First-principles data

At the RPBE//rev-vdW-DF2 level, Mo((CH3)3CN) adsorbed on Mo(110) precovered with 10.7 O per nm² (simulation cell of 1.12 nm² in the surface plane) (remark: the same calculation in rev-vdW-DF2 missed its lab check on clean surfaces; the layer rearranges into a higher form than its reference, and a lower one may exist; the layer has a lower arrangement that the search missed) shows a formation energy relative to Mo(s), CH4(g), NH3(g) and H2(g) of 5.02 eV.

According to r2SCAN-D4//PBE0-D3(BJ), the gas-phase reaction AlCl2(NiPr2) → AlCl2 + NiPr2 (remark: not checked against measurements) has a reaction enthalpy for bond cleavage at 298 K of 350.5 kJ/mol.

At the transition-state theory on HSE06-D3(BJ)//r2SCAN+rVV10 level, tricarbonyl(trimethylenemethane)ruthenium adsorbed on a full inhibitor layer of acetic acid (bound by AcOH + OH* → C2H3O2* + H2O; 4.5 per nm²) on hydroxylated monoclinic ZrO2(-111), with 4.5 bridging OH per nm² (1.33 nm² cell) (remark: not checked against measurements; with estimated vibrations) shows an Arrhenius E_a for molecular desorption at 250 °C of 0.72 eV, a log10(k_des/s⁻¹) for molecular desorption at 150 °C of 9.2, a log10(k_des/s⁻¹) for molecular desorption at 250 °C of 10.9 and a log10(k_des/s⁻¹) for molecular desorption at 350 °C of 12.0.

At the HSE level, interstitial Cl in C in Fd-3m shows a nearest-neighbor Cl-C distance (charge state +1) of 1.51 Å, a nearest-neighbor Cl-C distance (charge state 0) of 1.49 Å and a nearest-neighbor Cl-C distance (charge state -1) of 1.46 Å.

At the r²SCAN level, antipolar orthorhombic (Pbca) Hf0.5Zr0.5O2 doped with 6.25 cat.% Ce (in-plane lattice fixed to the polar phase's (111) plane at -3% biaxial strain, most stable orientation of this phase, one Hf15Zr15Ce2O64 special quasirandom structure) (remark: not checked against measurements) shows an energy above the polar Pca2_1 film of -10.9 meV per formula unit.

At the HSE level, F on O's site in amorphous InGaZnO4 (cooled at 3 K/ps) (at an O site originally bonded to Ga at 1.84 Å, Ga at 1.86 Å, In at 2.20 Å, Fermi level at the conduction band minimum, against ½F2 and ½O2) (remark: a learned potential made the glass; not checked against measurements; one site in one model) shows a defect formation energy, q = +1 of 0.12 eV and a defect formation energy, q = -1 of 1.31 eV.

At the r2SCAN+rVV10 level, a ferroelectric Pca2_1 Hf0.5Zr0.5O2(001) film sandwiched between V(110) electrodes under short-circuit conditions (monodomain ferroelectric 8 cation layers thick, bcc V strained to be commensurate with it, ordered cation sublattice, sharp interfaces, zero of polarization at cubic fluorite) (remark: not checked against measurements) shows a mid-film out-of-plane polarization as a fraction of the bulk value of 92 %.

At the BEEF-vdW on rev-vdW-DF2 geometries level, an ordered monolayer of the phosphonic acid C18H39O3P (R-PO(OH)2 → RPO3H* + ½ H2, R = octadecyl) on (111) face of bare silver (Γ = 3.97 molecules nm⁻², 2/cell) (remark: this kind of calculation missed its lab check; such changes were mostly too negative) shows a work function shift ΔΦ on coating of -0.41 eV.

According to rev-vdW-DF2 on r2SCAN+rVV10 geometries, the reaction B-N + NH3 → B-NH2 + H-N of one molecule with one B-N bond in non-crystalline sp² BN (one representative bond, d(B–N) = 1.5 Å, forming ∠B–N–B = 114° and 115°, attacked B bound to 3 N, leaving N to 3 B) (remark: not checked against measurements; the glass is a bond-switching model; other bonds change too) has a ΔE(free molecule + empty glass → pre-reaction complex) of 0.18 eV.

At the r2SCAN with semicore states level, an O atom (bonded to 1 Ga and 2 Zn at 1.85 to 1.98 Å) in amorphous Ga-Zn oxide (Ga:Zn = 1:2) (defect-free, quenched sample 2) (remark: such values missed their lab check; a learned potential made the glass) shows a nuclear quadrupole coupling constant C_Q of ¹⁷O of 4.84 MHz.

At the ωB97X-D3(BJ) level, the transition state of the gas-phase protolysis Cu(iPr-amd) + CH3OH → Cu(CH3O) + HiPr-amd (singlet path; HiPr-amd: N,N'-diisopropylacetamidine, iPr-amd: N,N'-diisopropylacetamidinate) shows a length of the breaking Cu–N bond of 1.90 Å, a Cu-N Mayer bond order (breaking bond) of 0.67, a length of the breaking H–O bond of 1.14 Å, a H-O Mayer bond order (breaking bond) of 0.64, a forming Cu–O bond length of 1.96 Å and a Mayer bond index for the forming Cu-O bond of 0.46.

At the r²SCAN level, a Ga atom (bonded to 4 O; 3.23 Å from the defect) at interstitial H (charge -1; as H on metal; nearest metals Zn at 1.6 Å, In at 2.1 Å, Ga at 2.4 Å, Ga at 3.1 Å and Ga at 3.2 Å) in a-InGaZnO (In:Ga:Zn = 1:3:2) (remark: not checked against measurements; a learned potential made the glass; usually not the lowest form at this charge; includes a lasting rearrangement of the glass; without the cell's charged background, about 0.2 eV higher per unit of positive charge; with the core hole its sign may differ) shows a Ga 1s binding energy shift in the initial-state approximation, relative to the Ga mean in the pristine film of 0.16 eV and a ΔE_B(Ga 1s, initial state) with respect to the same site in the defect-free cell of -0.05 eV.

According to ωB97M-V//r2SCAN+rVV10, H2O adsorbed on hydroxylated tetragonal SrTiO3(001), SrO-ended, with 3.3 OH that bridge two Sr and 3.3 lattice OH per nm² (coverage 0.83 per nm², intact) (remark: not checked against measurements; the real surface's reconstruction is left out; the surface is metastable, as it has a lower form) has an E_slab+ads − E_slab − E_ads,free of -0.90 eV.

According to ωB97M-V//ωB97X-D3(BJ), the gas-phase dissociation Zr(OtBu)3 → Zr(OtBu)2 + OtBu (remark: not checked against measurements; spin-contaminated) has a bond cleavage energy at 0 K of 5.23 eV.

According to RPBE at r2SCAN's lattice, a V_O-F_O pair in N2 O1 Si2 in Cmc21 (charge +1, C1 but nearly Cs symmetry, atom: the defect's F, with 2 Si as neighbours) has an Einstein frequency along the stiffest axis (all other atoms fixed) of 446 cm^-1.

According to LAK + Boltzmann transport with a constant mean free path, Au4 In6 Rb1 in P-6m2 (structure optimized with r2SCAN) (remark: the same calculation in r2SCAN missed its lab check) has an apparent charge-carrier density from the modulus of the mean Hall constant at 295 K of 1.77 ×10²² cm⁻³ and a μ_H/λ at 295 K (mean free path λ in nm) of 1.99 cm²/Vs.

At the transition-state theory on r2SCAN+rVV10 level, the reaction Ru(tmm)(CO)3 → C7H5O3Ru* + H* (by C-H scission; Ru(tmm)(CO)3 = tricarbonyl(trimethylenemethane)ruthenium) at a full inhibitor layer of benzaldehyde (bound by benzaldehyde → C7H5O* + ½ H2; 2.5 per nm²) on bare ruthenium(0001) (supercell area 1.57 nm², p_gas = 10 Pa) (remark: not checked against measurements; the inhibitors move aside, over an unknown barrier; with estimated vibrations) shows a log10 of the first-order pre-exponential factor for reaction of the adsorbed species in s⁻¹ at 250 °C of 12.5 and a log10[k(250 °C)/s⁻¹] for the adsorbed precursor state reacting of -6.5.

According to optB86b-vdW on r2SCAN geometries, vacancy-mediated Ge diffusion in Al1 Ni1 in Pm-3m (substituting for Al, as a complex with a vacant Al site) (remark: not checked against measurements; an upper bound; activation energies built on it missed their lab check) has a migration energy for three-dimensional diffusion of 1.83 eV and a maximum saddle-point energy of the dopant-moving jumps, with the lowest dopant–vacancy pair as zero of 1.35 eV.

At the r2SCAN-D4//ωB97X-D3(BJ) level, the gas-phase ion-pair formation e⁻ + NbF4(NHMe) → NbF4⁻ + NHMe⁺ (rearranged) + e⁻ (remark: not checked against measurements) shows a thermochemical threshold at 0 K of 8.17 eV.

According to LAK on r2SCAN geometries, an O atom (bonded to 1 In and 2 Ga; 3.18 Å from the defect) at an O vacancy (charge +2; the missing O was bonded to 1 In, 1 Ga and 1 Zn; nearest metals In at 2.3 Å, Zn at 2.5 Å, Ga at 2.7 Å, In at 3.4 Å and In at 3.5 Å) in amorphous In-Ga-Zn oxide (In:Ga:Zn = 1:1:4) (remark: such values missed their lab check; a learned potential made the glass) has a nuclear quadrupole coupling constant C_Q of ¹⁷O of 4.27 MHz.

According to r2SCAN with HSE06 band edges, the Ni_i defect in cubic BAs in F-43m (at the chemical-potential limit giving the lowest formation energy, Δμ(Ni) = -0.82 eV (elemental reference)) (remark: a lower state may be missing; the defect may not keep this charge in a larger cell; not checked against measurements) has a charge-state +2 formation energy (E_F at the VB maximum) of 4.04 eV.

According to r²SCAN, β-phase Ga2O3 (C2/m) doped on Ga sites to Ce/(Ce + Ga) = 2.5 at.% (9.5×10²⁰ Ce atoms/cm³) (neutral dopants periodically arranged on sites with 6-fold oxygen coordination, undoped lattice constants from r2SCAN, SOC omitted) (remark: not checked against measurements; dopant states pin the Fermi level, so the carrier count is an estimate) has an E_V(doped) − E_V(undoped) with the host cores aligned of -0.011 eV, a Bloch character retained by the valence band edge of 92 %, a cerium character of the valence band edge of 0.3 %, a valence band edge spin splitting (minority minus majority) of 0.003 eV, an energy shift of the bottom of the conduction band on doping, with the cores of the host atoms lined up of 0.097 eV and a Bloch spectral weight of the CB edge of 94 %.

According to ωB97M-V//ωB97X-D3(BJ), the gas-phase silylation Rh(EtCp)(chd) + SiH4 → Rh(SiH3)(chd) + EtCpH (EtCpH: 1-ethylcyclopentadiene, chd: 1,3-cyclohexadiene) has a ratio of the Eckart tunneling-corrected to the uncorrected rate constant for the highest TS at 100 °C of 1, a ratio of the Eckart tunneling-corrected to the uncorrected rate constant for the highest TS at 200 °C of 1, a ratio of the Eckart tunneling-corrected to the uncorrected rate constant for the highest TS at 300 °C of 1 and a ratio of the Eckart tunneling-corrected to the uncorrected rate constant for the highest TS at 400 °C of 1.

According to RPBE, the Σ3 (110)/(114) ATGB with a [1-10] tilt axis in bcc-Ta (remark: not checked against measurements; may depend on the cell's size) has an ideal work of separation of 3.77 J/m^2.

According to PBEsol + a Boltzmann size-effect model, epsilon1-Cu3Ge in Pmmn (averaged over orientations, single crystal with fully diffuse surfaces, with the a axis shorter than b) (remark: not checked against measurements; its bulk resistivity comes from a calculation that missed its lab check) has an electrical resistivity at T = 295 K for a square cross-section interconnect line with 5 nm width of 26.5 μΩ cm, an electrical resistivity at T = 295 K for a square cross-section interconnect line with 10 nm width of 16.9 μΩ cm, an electrical resistivity at T = 295 K for a square cross-section interconnect line with 20 nm width of 12.1 μΩ cm and an electrical resistivity at T = 295 K for a square cross-section interconnect line with 50 nm width of 9.23 μΩ cm.

According to r2SCAN+rVV10, vacancy-compensated antipolar Pbca-HfO2 (6.25 cation% Gd, 3.12 cation% Ti, 1.56% of O sites vacant) (fully relaxed, single Hf29Gd2TiO63 SQS) has an effective coordination number of Gd of 6.8, a mean bond length of gadolinium atoms of 2.295 Å, an effective coordination number of Hf of 6.7, a mean bond length of hafnium atoms of 2.129 Å, an effective coordination number of Ti of 5.6 and a mean bond length of titanium atoms of 1.965 Å.

According to r²SCAN, ZrO2:Y,Sc (P21/c monoclinic), Y on 6.25% and Sc on 6.25% of cation sites, compensating vacancies on 3.12% of O sites (fully relaxed, single Zr28Y2Sc2O62 SQS) (remark: not checked against measurements; a more distorted form of the stress-free polar phase is lower) has a total energy relative to the ferroelectric orthorhombic phase (Pca21) of -41.3 meV per formula unit.

According to r²SCAN, wurtzite Al0.67Sc0.33N with Zn on 8.33% of the cation sites and Ti on 8.33% of the cation sites (stress-free, one quasi-random Al24Sc16Ti4Zn4N48 cell, single domain) (remark: not checked against measurements; functionals disagree widely) has a piezoelectric stress coefficient e33 of 2.87 C/m².

At the r2SCAN + Boltzmann transport with a constant relaxation time level, Ba2 Pd1 in Pnma (DFT-r2SCAN optimised structure, b_0 < a_0 < c_0) (remark: this method missed its lab check on Hall coefficients for a constant mean free path; so anisotropic that a polycrystal's value can lie far from the mean) shows an ordinary R_H (B ∥ a, B → 0, 295 K) of 27.1 ×10⁻¹⁰ m³/C, a low-field ordinary Hall constant at 295 K for a field applied along the b direction (positive if hole-like) of 9.65 ×10⁻¹⁰ m³/C, an ordinary weak-field Hall coefficient at 295 K with the field along the c axis (negative for electron-like carriers) of 7.93 ×10⁻¹⁰ m³/C and an ordinary Hall coefficient R_0 in the weak-field limit at 295 K, averaged over directions (negative for electron-like carriers) of 14.9 ×10⁻¹⁰ m³/C.

At the HSE level, a V_O-C_O pair in m-HfO2 (charge -1, spin 1/2, on the O site with 4 Hf at a mean 2.20 Å and the O site with 3 Hf at a mean 2.08 Å, about C1 symmetry, nucleus: Hf with 5 O at 2.09 to 2.20 Å and 1 C at 2.11 Å, 4.1 Å from the atom with the most spin) shows a ∫(ρ↑ − ρ↓) dV over the atom's Voronoi cell of 0.149 electrons, an atomic s spin population ρ_s (PAW sphere) of 0.001 electrons, a N_p↑ − N_p↓ in the atom's PAW sphere of 0.003 electrons and a d-orbital spin population in the atom's PAW sphere of 0.066 electrons.

According to r²SCAN, N_O in amorphous Ga-Zn oxide (Ga:Zn = 2:1) (O site, originally CN = 3 with r(O–Ga) = 1.81, 1.88 Å and r(O–Zn) = 1.99 Å) (remark: a learned potential made the glass; not checked against measurements, and a related check on crystals missed; one site in one model) has an energy of reaction of ½N2 with the oxygen vacancy of charge 0 to give a filled site of charge -1 (Fermi level at the bottom of the conduction band, negative if energetically favourable) of -0.11 eV and an energy of reaction of ½N2 with the oxygen vacancy of charge +2 to give a filled site of charge -1 (Fermi level at the bottom of the conduction band, negative if energetically favourable) of 0.17 eV.

At the RPBE//rev-vdW-DF2 level, the reaction Ni(tmeda)Cl2* + SiCl3* → Ni(tmeda)Cl* + SiCl4* on Ni/Si-terminated NiSi(111) (tmeda: tetramethylethylenediamine) (remark: this method puts whole depositions too far uphill) shows a reaction energy with each species adsorbed separately of -0.53 eV.